Relaxed structures from a DFT study of Au on B's site at the B core of the 30° Shockley partial in BAs (F-43m)

They can include metastable forms and reference structures, such as a clean host or a free molecule. Learned potentials proposed many of the starting structures, and made any amorphous part.

The defect in the dipole's cell (As288AuB287), relaxed in r2SCAN:
576
Lattice="18.0959 -16.6167 0.8433 17.1672 16.6167 -0.6945 0 0 13.5337" pbc="T T T"
As 10.555 7.96 -0.285
B 12.538 8.625 -0.174
B 24.256 8.641 -0.206
B 14.578 3.101 -0.063
As 14.529 5.172 -0.12
As 20.397 5.177 -0.094
B 16.485 5.861 -0.095
B 22.334 5.877 -0.135
As 16.47 7.932 -0.106
As 22.318 7.938 -0.144
B 18.424 8.622 -0.099
As 12.567 10.71 -0.148
As 18.433 10.693 -0.072
B 14.548 11.398 -0.078
B 20.384 11.383 -0.091
As 18.506 2.411 -0.025
B 20.44 3.109 -0.05
As 14.66 13.475 0.037
As 20.411 13.454 -0.033
B 16.605 14.17 0.043
As 10.904 -0.385 0.15
B 12.797 0.333 0.072
B 22.628 -2.404 0.212
B 10.938 -2.47 0.256
B 9.051 -5.3 0.406
B 26.69 -5.115 0.443
As 9.053 -3.28 0.399
As 26.713 -3.006 0.364
As 7.09 -5.934 0.503
B 5.182 -2.472 0.613
As 5.229 -0.37 0.746
B 28.756 -2.349 0.8
B 3.347 0.354 0.836
As 34.79 -0.35 0.993
B 32.876 0.368 1.048
As 3.547 2.437 1.012
B 5.552 3.114 1.082
As 28.875 -0.273 1.204
As 5.595 5.194 1.152
B 29.112 3.216 1.333
As 29.134 5.255 1.347
B 7.58 5.859 1.311
B 9.569 8.666 1.373
As 9.647 2.366 1.494
As 27.182 2.534 1.497
As 11.564 5.171 1.484
As 23.318 5.197 1.544
B 25.245 5.923 1.455
As 13.524 7.935 1.533
As 25.235 7.967 1.459
As 21.429 2.422 1.643
B 11.606 3.092 1.557
B 23.353 3.131 1.585
As 17.471 5.17 1.606
B 13.532 5.858 1.551
B 19.417 5.863 1.597
As 19.399 7.929 1.588
B 15.49 8.622 1.582
B 21.345 8.621 1.56
As 15.509 10.697 1.614
As 21.346 10.683 1.58
B 17.472 11.391 1.633
As 8.095 -0.562 1.749
As 25.402 -0.289 1.743
B 21.523 0.351 1.722
As 15.574 2.406 1.653
B 17.518 3.101 1.654
As 17.534 13.465 1.712
B 19.48 14.163 1.694
As 13.744 -0.362 1.799
As 19.592 -0.349 1.754
B 9.904 0.315 1.808
B 15.674 0.338 1.763
As 15.8 -14.16 1.876
B 17.756 -13.467 1.858
As 17.8 -11.396 1.914
B 19.761 -10.709 1.926
As 19.778 -8.634 1.946
B 15.863 -7.941 1.948
As 15.846 -5.875 1.933
B 17.791 -5.184 1.917
As 11.91 -3.142 1.95
As 17.742 -3.114 1.867
As 23.667 -3.088 1.937
B 13.833 -2.433 1.882
B 19.683 -2.42 1.86
B 13.913 -10.689 1.972
As 13.917 -8.63 1.984
B 21.743 -7.947 1.983
As 21.735 -5.868 1.96
B 11.943 -5.209 1.993
B 23.7 -5.168 2.014
B 25.631 -2.353 1.975
As 25.696 -8.656 2.124
B 10.02 -7.975 2.087
As 10.013 -5.928 2.091
B 8.072 -2.568 2.082
As 27.683 -5.848 2.183
B 6.121 -5.252 2.218
B 27.171 0.576 2.187
As 6.134 -3.2 2.255
B 29.674 -5.192 2.366
B 6.348 0.318 2.414
As 29.73 -3.109 2.476
B 31.737 -2.434 2.548
As 2.392 -0.359 2.514
B 0.475 0.354 2.568
As 31.914 -0.347 2.723
B 30.036 0.358 2.822
As 6.554 2.387 2.767
As 30.081 2.463 2.957
As 8.577 5.139 3.049
B 8.576 3.029 3.089
B 26.205 3.29 3.148
As 26.203 5.295 3.141
B 10.554 5.851 3.14
B 28.163 5.933 3.055
As 10.555 7.949 3.101
B 22.34 5.875 3.247
As 22.321 7.937 3.239
B 12.533 8.626 3.205
B 24.264 8.631 3.178
As 12.551 10.713 3.226
As 12.618 2.399 3.298
As 24.322 2.459 3.278
B 14.574 3.093 3.319
B 20.446 3.108 3.332
As 14.529 5.16 3.259
As 20.401 5.176 3.289
B 16.484 5.857 3.287
As 16.472 7.928 3.275
B 18.426 8.62 3.283
As 18.439 10.692 3.31
B 14.528 11.395 3.304
B 20.391 11.385 3.291
As 20.435 13.458 3.35
As 22.472 -0.336 3.448
B 18.607 0.342 3.438
B 24.358 0.368 3.382
As 18.511 2.412 3.357
As 14.58 13.473 3.392
B 16.555 14.167 3.411
As 18.706 -14.173 3.538
B 16.75 -2.424 3.543
As 16.675 -0.353 3.46
B 12.738 0.331 3.477
B 14.85 -13.458 3.595
B 20.68 -13.475 3.556
As 14.879 -11.391 3.642
As 20.733 -11.402 3.618
B 16.83 -10.704 3.617
As 16.84 -8.634 3.635
B 18.793 -7.945 3.634
As 18.779 -5.874 3.617
B 14.864 -5.189 3.624
B 20.733 -5.184 3.631
As 14.819 -3.121 3.575
As 20.686 -3.113 3.571
B 10.925 -2.458 3.644
B 22.637 -2.406 3.585
As 10.807 -0.393 3.555
B 22.709 -10.722 3.675
As 22.731 -8.638 3.691
B 12.941 -7.947 3.688
As 12.927 -5.887 3.674
As 24.71 -5.853 3.74
As 11 -8.643 3.757
B 24.705 -7.95 3.782
B 9.027 -5.236 3.796
B 26.689 -5.137 3.826
As 9.015 -3.17 3.793
As 26.703 -3.031 3.767
As 7.089 -5.93 3.888
B 5.217 -2.476 3.995
B 27.224 0.567 4.011
B 28.737 -2.392 4.14
As 5.344 -0.39 4.105
B 3.417 0.344 4.192
As 34.754 -0.355 4.398
As 3.559 2.43 4.388
As 28.979 -0.32 4.452
B 32.831 0.352 4.459
B 5.557 3.105 4.455
As 5.597 5.187 4.531
As 27.208 2.516 4.729
B 29.13 3.193 4.672
As 29.141 5.24 4.713
B 7.58 5.852 4.692
B 9.564 8.655 4.757
As 9.62 2.354 4.884
B 11.593 3.078 4.942
As 11.559 5.158 4.869
As 23.315 5.197 4.935
B 13.533 5.84 4.925
B 25.246 5.918 4.863
As 13.528 7.908 4.899
As 25.236 7.965 4.86
B 21.342 8.619 4.942
As 25.514 -0.279 5.007
As 15.577 2.408 5.035
As 21.425 2.422 5.032
B 17.519 3.101 5.035
B 23.349 3.131 4.972
As 17.471 5.17 4.988
B 19.417 5.862 4.979
As 19.398 7.928 4.97
B 15.489 8.614 4.959
As 15.509 10.69 4.986
As 21.343 10.679 4.965
B 17.471 11.386 5.009
B 15.684 0.339 5.133
B 21.505 0.35 5.126
As 17.521 13.461 5.074
B 19.476 14.161 5.062
B 17.745 -13.473 5.247
As 17.735 -3.116 5.244
B 19.671 -2.422 5.234
As 13.762 -0.361 5.163
As 19.58 -0.35 5.153
B 9.795 0.3 5.245
As 15.784 -14.173 5.266
As 17.793 -11.401 5.299
B 19.756 -10.711 5.311
As 19.774 -8.636 5.33
B 15.861 -7.944 5.332
As 15.844 -5.877 5.316
As 21.732 -5.868 5.342
B 17.787 -5.186 5.299
As 11.914 -3.143 5.327
As 23.664 -3.082 5.316
B 13.837 -2.432 5.261
B 13.914 -10.694 5.351
As 13.917 -8.634 5.367
B 21.74 -7.948 5.366
B 11.945 -5.21 5.371
B 23.698 -5.167 5.394
B 25.635 -2.347 5.351
As 25.692 -8.664 5.508
B 10.02 -7.976 5.46
As 10.015 -5.93 5.455
As 27.671 -5.861 5.569
B 6.115 -5.257 5.606
B 8.046 -2.562 5.551
B 29.661 -5.208 5.75
As 6.122 -3.209 5.656
As 29.694 -3.118 5.833
B 31.696 -2.441 5.934
As 8.034 -0.558 5.914
As 2.416 -0.362 5.873
B 0.495 0.349 5.932
B 6.233 0.335 5.855
As 31.8 -0.348 6.136
B 29.844 0.368 6.25
As 6.527 2.396 6.162
As 30.023 2.456 6.345
As 8.57 5.135 6.435
B 28.169 5.912 6.431
B 8.565 3.031 6.477
B 26.263 3.117 6.521
As 26.237 5.202 6.517
B 10.55 5.843 6.523
As 10.553 7.935 6.481
As 14.529 5.17 6.645
B 22.333 5.877 6.629
As 22.317 7.938 6.622
B 12.544 8.58 6.563
B 24.255 8.643 6.559
As 12.572 10.636 6.568
B 24.5 0.385 6.735
As 12.627 2.402 6.679
As 18.505 2.411 6.741
As 24.339 2.443 6.652
B 14.578 3.1 6.704
B 20.439 3.109 6.715
As 20.396 5.177 6.672
B 16.485 5.86 6.671
As 16.469 7.93 6.659
B 18.424 8.621 6.667
As 18.432 10.691 6.692
B 14.533 11.375 6.675
B 20.382 11.382 6.674
As 14.598 13.455 6.749
As 20.41 13.453 6.732
As 16.657 -0.354 6.847
As 22.542 -0.337 6.806
B 12.797 0.333 6.84
B 18.586 0.341 6.824
B 16.567 14.161 6.778
As 18.71 -14.178 6.916
B 20.684 -13.48 6.933
As 20.663 -3.111 6.938
B 16.749 -2.425 6.928
B 22.598 -2.411 6.942
As 10.904 -0.385 6.917
B 14.819 -13.477 6.982
As 14.866 -11.403 7.026
As 20.732 -11.407 6.998
B 16.82 -10.712 7.001
As 16.834 -8.64 7.018
B 18.788 -7.95 7.017
As 18.774 -5.877 6.998
B 14.86 -5.19 7.009
B 20.725 -5.186 7.01
As 14.816 -3.121 6.96
B 10.939 -2.47 7.024
B 22.708 -10.729 7.056
As 10.995 -8.649 7.137
As 22.727 -8.645 7.073
B 12.937 -7.952 7.07
As 12.922 -5.889 7.058
As 24.697 -5.86 7.122
B 24.7 -7.957 7.164
B 9.051 -5.299 7.173
B 26.671 -5.142 7.206
As 9.054 -3.28 7.168
As 26.659 -3.028 7.152
As 7.09 -5.933 7.269
B 5.181 -2.473 7.38
B 28.7 -2.408 7.531
As 5.228 -0.371 7.513
B 3.344 0.351 7.602
As 34.768 -0.361 7.756
B 32.841 0.34 7.819
As 3.544 2.434 7.779
B 5.549 3.11 7.849
As 5.59 5.187 7.919
As 28.849 -0.328 7.992
B 29.105 3.182 8.084
As 29.132 5.234 8.104
B 7.576 5.85 8.077
B 9.56 8.648 8.136
B 25.244 5.924 8.211
As 25.235 7.968 8.219
As 9.647 2.365 8.262
As 27.171 2.517 8.268
B 11.607 3.09 8.326
B 23.351 3.133 8.346
As 11.564 5.169 8.254
As 23.316 5.198 8.307
B 13.532 5.857 8.319
As 13.523 7.931 8.296
B 15.488 8.621 8.346
B 21.343 8.621 8.326
As 21.345 10.683 8.346
As 15.574 2.409 8.422
As 21.427 2.422 8.407
B 17.518 3.102 8.421
As 17.47 5.171 8.373
B 19.416 5.863 8.364
As 19.398 7.93 8.355
As 15.505 10.696 8.373
B 17.467 11.389 8.394
As 8.094 -0.562 8.517
As 19.59 -0.349 8.518
As 25.375 -0.291 8.513
B 15.675 0.34 8.531
B 21.52 0.351 8.484
As 17.512 13.463 8.461
B 19.466 14.161 8.451
As 15.784 -14.181 8.642
B 17.744 -13.479 8.624
As 17.74 -3.115 8.631
B 19.68 -2.421 8.62
As 13.745 -0.361 8.566
B 9.904 0.314 8.575
As 17.791 -11.406 8.68
B 13.909 -10.699 8.736
B 19.753 -10.717 8.692
As 13.915 -8.636 8.749
As 19.769 -8.643 8.712
B 21.731 -7.958 8.748
B 15.86 -7.946 8.714
As 15.844 -5.878 8.699
As 21.716 -5.881 8.722
B 17.789 -5.186 8.682
As 11.912 -3.142 8.717
As 23.57 -3.1 8.66
B 13.835 -2.432 8.65
B 25.475 -2.37 8.682
B 11.943 -5.209 8.76
B 23.669 -5.182 8.77
B 8.071 -2.568 8.849
As 25.686 -8.67 8.891
B 10.02 -7.976 8.851
As 10.014 -5.928 8.856
As 27.667 -5.876 8.938
B 6.119 -5.252 8.985
As 29.799 -3.315 9.037
As 6.133 -3.2 9.022
B 27.155 0.564 8.982
B 29.697 -5.318 9.067
B 6.348 0.318 9.181
B 31.728 -2.479 9.295
As 2.385 -0.361 9.277
B 0.466 0.347 9.33
As 31.882 -0.38 9.502
As 6.554 2.387 9.534
B 30.009 0.336 9.621
As 30.074 2.462 9.722
As 8.577 5.14 9.816
B 28.163 5.93 9.813
B 8.576 3.03 9.857
B 26.191 3.313 9.903
As 26.197 5.31 9.899
B 10.554 5.855 9.909
As 10.555 7.955 9.869
B 24.264 8.631 9.943
As 24.314 2.468 10.042
As 14.526 5.17 10.032
B 22.341 5.875 10.013
As 16.468 7.932 10.044
As 22.32 7.937 10.005
B 12.536 8.628 9.977
As 12.561 10.71 9.991
As 12.618 2.401 10.067
As 18.512 2.412 10.124
B 14.573 3.099 10.09
B 20.447 3.107 10.099
As 20.401 5.176 10.055
B 16.483 5.86 10.056
B 18.424 8.623 10.051
As 18.435 10.695 10.075
B 14.537 11.391 10.071
B 20.388 11.385 10.057
As 20.425 13.458 10.112
As 16.676 -0.353 10.227
As 22.461 -0.332 10.214
B 12.739 0.333 10.245
B 18.608 0.342 10.205
B 24.344 0.379 10.152
As 14.591 13.468 10.156
B 16.557 14.165 10.172
As 18.699 -14.179 10.302
B 20.674 -13.48 10.321
As 14.822 -3.121 10.343
As 20.673 -3.113 10.34
B 16.755 -2.424 10.313
B 22.612 -2.404 10.348
As 10.808 -0.392 10.322
B 14.844 -13.462 10.36
As 14.876 -11.394 10.408
As 20.726 -11.409 10.384
B 16.826 -10.706 10.383
B 22.701 -10.731 10.441
As 16.837 -8.636 10.402
B 18.791 -7.948 10.401
As 12.928 -5.887 10.44
As 18.775 -5.876 10.384
B 14.865 -5.189 10.391
B 20.728 -5.186 10.399
As 26.396 -3.074 10.384
B 10.925 -2.457 10.411
As 22.718 -8.652 10.457
As 11.001 -8.645 10.518
B 24.685 -7.971 10.546
B 12.941 -7.947 10.452
As 24.675 -5.885 10.498
B 9.027 -5.236 10.561
B 26.629 -5.15 10.553
As 9.015 -3.17 10.559
As 7.089 -5.93 10.653
B 5.21 -2.476 10.759
B 27.193 0.643 10.812
Au 28.637 -2.418 10.926
As 5.343 -0.39 10.87
B 3.416 0.343 10.955
As 34.756 -0.356 11.163
B 32.834 0.348 11.223
As 3.559 2.43 11.153
B 5.558 3.108 11.222
As 5.598 5.191 11.297
As 28.955 -0.083 11.367
B 29.125 3.212 11.445
As 27.177 2.58 11.504
As 29.141 5.253 11.479
B 7.584 5.861 11.459
B 9.571 8.69 11.518
As 11.558 5.166 11.638
B 25.245 5.923 11.629
As 25.235 7.968 11.626
As 9.621 2.357 11.652
B 11.594 3.083 11.71
B 23.348 3.134 11.741
As 23.315 5.199 11.702
B 13.529 5.856 11.703
B 19.417 5.863 11.747
As 13.522 7.934 11.683
As 19.397 7.929 11.737
B 15.489 8.622 11.732
B 21.342 8.619 11.709
As 21.341 10.68 11.732
As 25.498 -0.26 11.775
As 15.577 2.409 11.803
As 21.425 2.422 11.801
B 17.52 3.102 11.803
As 17.471 5.171 11.756
As 15.51 10.697 11.76
B 17.472 11.39 11.779
As 17.521 13.465 11.845
B 19.476 14.162 11.829
As 13.762 -0.361 11.93
As 19.581 -0.349 11.923
B 15.685 0.339 11.901
B 21.504 0.35 11.897
As 15.783 -14.17 12.031
B 17.744 -13.472 12.012
As 17.741 -3.115 12.018
B 13.838 -2.432 12.028
B 19.681 -2.421 12.013
B 9.795 0.302 12.012
As 17.793 -11.399 12.066
B 13.916 -10.687 12.116
B 19.756 -10.71 12.077
As 13.919 -8.628 12.132
As 19.774 -8.635 12.098
B 15.864 -7.941 12.099
B 21.739 -7.947 12.134
As 15.846 -5.875 12.084
As 21.732 -5.866 12.111
B 11.945 -5.21 12.137
B 17.791 -5.184 12.068
As 11.915 -3.143 12.093
As 23.636 -3.072 12.094
B 25.592 -2.333 12.089
B 10.021 -7.977 12.224
As 10.016 -5.93 12.22
B 23.697 -5.162 12.161
As 25.696 -8.651 12.273
As 27.677 -5.807 12.322
B 8.044 -2.561 12.316
B 6.114 -5.258 12.373
As 6.118 -3.209 12.421
B 29.695 -5.17 12.523
As 2.421 -0.36 12.638
B 6.234 0.337 12.621
As 8.034 -0.557 12.68
B 0.504 0.352 12.696
As 29.928 -3.1 12.795
B 31.826 -2.415 12.764
As 31.828 -0.315 12.919
As 6.529 2.4 12.929
B 29.894 0.484 13.06
As 30.046 2.533 13.138
B 8.567 3.037 13.244
As 8.573 5.144 13.201
B 28.169 5.92 13.201
B 26.253 3.144 13.297
As 26.233 5.218 13.291
B 10.552 5.859 13.289
As 12.628 2.402 13.445
As 24.339 2.447 13.424
B 24.5 0.385 13.503
As 16.659 -0.355 13.615
As 22.546 -0.334 13.582
B 18.587 0.34 13.594
As 18.714 -14.173 13.681
B 20.687 -13.477 13.699
As 14.817 -3.121 13.728
As 20.683 -3.107 13.728
B 16.75 -2.425 13.697
B 14.839 -13.444 13.752
As 14.878 -11.381 13.794
As 20.736 -11.403 13.765
B 16.83 -10.699 13.768
B 22.713 -10.723 13.823
As 16.841 -8.63 13.786
As 22.733 -8.637 13.84
B 12.939 -7.949 13.837
B 18.794 -7.943 13.785
As 12.922 -5.887 13.825
As 18.781 -5.872 13.768
B 14.861 -5.189 13.776
B 20.735 -5.18 13.784
As 10.995 -8.643 13.904
B 24.708 -7.944 13.931
As 24.713 -5.843 13.889
